First-principles data

When the (010) surface of CsSmCdSe3 (Cmcm) is calculated with r²SCAN+rVV10, the surface energy per unit area is 0.3 J m⁻². When GaRuO4 (I41md) is calculated with r2SCAN, the mean atomic volume is 10 Å^3/atom. When W on the Zr site in ZrSe<sub>2</sub> (#164) is calculated with the study of a defect in HSE06 (with r²SCAN+rVV10's lattice and size correction), the donor ionisation energy E<sub>C</sub> − E<sub>D</sub> calculated with HSE06 is 0.68 eV, the acceptor transition level of the defect above the valence band maximum (HSE06) is 0.57 eV and the deepest defect level from the nearest band edge (HSE06) is 0.41 eV. When NiGaO<sub>3</sub> (#2) is calculated with r2SCAN, the bulk modulus B is 220 GPa. When sulvanite-type Cu<sub>3</sub>VTe<sub>4</sub> (#215) is calculated with r²SCAN+rVV10, the computed band gap is 0.7 eV. We ran r2SCAN on Zr<sub>4</sub>SiN<sub>2</sub> (#63) and found that its shear modulus G is 102 GPa and its E is 258 GPa. We ran r²SCAN+rVV10 on the (201) C<sub>3</sub>S<sub>2</sub> surface (#64) and found that its surface energy per unit area is 0.1 J m⁻². When YTiSbO6 (P312) is calculated with HSE06, the computed lowest direct bandgap is 4.79 eV. We ran r²SCAN+U (on a learned potential's structures, which DFT didn't relax again where its forces were small, with any size correction from that potential's own relaxations) on wolframite-type ZnMoO<sub>4</sub> (remark: here with no correction for the supercell's size) and found that its E<sub>m</sub>(V_O) along the lowest-barrier path is 1.00 eV. We ran r2SCAN on the (111) SrLaNiRuO<sub>6</sub> surface (#7) and found that its surface energy per unit area is 1.4 J m⁻². We ran spin-polarised G0W0@r²SCAN (with r²SCAN+U's spin-orbit coupling added) on CaMnF<sub>6</sub> (#148) (start: r²SCAN) and found that its fundamental gap from one-shot GW on top of r2SCAN with SOC included is 6.93 eV, its CBM exchange splitting Δ<sub>ex</sub> (G₀W₀/r²SCAN + SOC) is 0.04 eV and its position of the lowest empty d state relative to the CBM from r²SCAN-based G₀W₀ with spin-orbit coupling is 0.00 eV. We ran HSE06 on Rb<sub>2</sub>HfF<sub>6</sub> (#164) and found that its computed band gap is 9.5 eV. When Nb<sub>4</sub>W<sub>2</sub>Mo<sub>3</sub> (#164) is calculated with r2SCAN, the bulk modulus B is 239 GPa. We ran r2SCAN on CaBiO<sub>2</sub>Cl (#11) and found that its ε<sub>elec</sub> from r2SCAN is 3.79. When the (110) PdAl<sub>2</sub> surface (#225) is calculated with r2SCAN, the WF is 4.6 eV. We ran HSE06 on TaV<sub>15</sub>P<sub>64</sub> (#5) and found that its computed band gap is 0.6 eV.